LAK on r2SCAN geometries run on glassy InGaZnO4, Ga atom (bonded to 4 O; 3.94 Å from the defect) at interstitial H (charge -1; as H on metal; nearest metals Zn at 1.7 Å, Ga at 1.9 Å, In at 3.0 Å, In at 3.3 Å and Zn at 3.4 Å) (remark: such values missed their lab check; a learned potential made the glass; usually not the lowest form at this charge; the sign means little, as η is near 1) finished: ⁷¹Ga QCC (C_Q) = -14.4 MHz